First-principles data

Formula & Symmetry & Method & Calculated density [g/cm³] & Formation energy ΔE$_{cp}$ relative to the most competing phases [meV atom⁻¹] & Atomization energy per atom [eV per atom] & N(E$_F$) [per eV per atom] \\
\hline
Nb$_3$As$_2$S$_2$ & P6$_3$/mmc & r2SCAN meta-GGA & 6.29 & 62 & 5.39 & 0.41 \\